Calculated properties

With HSE06, we obtain for MgAu₂SnSe₄ in I4̄ a computed band gap of 0.34 eV.